Simulation summary

| crystal | space group | system | functional | remark | result |
|---|---|---|---|---|---|
| AuIn2 | Fm-3m | +1.5% uniaxial strain along [110], other dimensions held | DFT-r2SCAN | - | electronic density of states near the Fermi level (within about 0.2 eV) 0.337 states/eV per atom; avg. Fermi velocity vF 12.02 10⁵ m/s; energy difference ΔE with respect to the unstrained lattice 1.048 meV per atom; σ (uniaxial, tension positive) 1.155 GPa |
| MgScZnGa | No. 47 | - | DFT-PBEsol | - | electronic density of states near the Fermi level (within about 0.2 eV) 0.364 states/eV per atom; avg. Fermi velocity vF 6.677 10⁵ m/s; Voigt–Reuss–Hill shear modulus 44.60 GPa; polycrystalline Young's modulus (Hill) 110.8 GPa; Poisson's ratio (Voigt–Reuss–Hill average) 0.243; polycrystalline longitudinal elastic wave velocity vl 5.229 km s⁻¹ |
| SrAlO3 | Pm-3m | +1.5% shear strain between [110] and [001] | DFT-HSE06 | - | electronic density of states near the Fermi level (within about 0.2 eV) 0.454 states/eV per atom; energy difference ΔE with respect to the unstrained lattice 0.611 meV per atom; τ 1.238 GPa |
| hexagonal MnPtGa | No. 194 | - | DFT-PBEsol | - | electronic density of states near the Fermi level (within about 0.2 eV) 0.568 states/eV per atom; spin polarization ratio near the Fermi energy -29.66 %; largest local spin magnetic moment μ_spin 3.365 μ_B |
| Sn2Te3 | No. 166 | - | optB88-vdW | - | electronic density of states near the Fermi level (within about 0.2 eV) 0.575 states/eV per atom |
| CoPt2NiSi2 | R3m | +1.5% biaxial strain in the (0001) plane | SCAN+rVV10 | - | electronic density of states near the Fermi level (within about 0.2 eV) 0.339 states/eV per atom; energy difference ΔE with respect to the unstrained lattice 5.591 meV per atom; mean in-plane stress (negative in compression) 4.253 GPa |
| NbSiAs | P4/nmm | - | SG4 | - | electronic density of states near the Fermi level (within about 0.2 eV) 0.196 states/eV per atom |
| BaCuGe2 | R-3m | on the lattice of BaPdGe2 | MS2 | doubtful: the average over energy may be far from the value at the Fermi level itself, and can even change the other way | electronic density of states near the Fermi level (within about 0.2 eV) 0.509 states/eV per atom |